DFT results

| formula | symmetry | method | remark | bulk modulus K [GPa] |
|---|---|---|---|---|
| Zr3GaSe | Cmcm | MACE-MPA-0 (machine-learned potential) | doubtful: it relaxed to a cell whose proportions differ from the given one's by over 8% | 107 |
| SrPdGa₂Si | C2, No. 5 | r2SCAN | - | 81 |
| MgCdZnTe₃ | Imm2, No. 44 | PBEsol | - | 42 |
| Ca₃SiS | Imma, No. 74 | MACE-MPA-0+D3(BJ) (machine-learned potential) | - | 40 |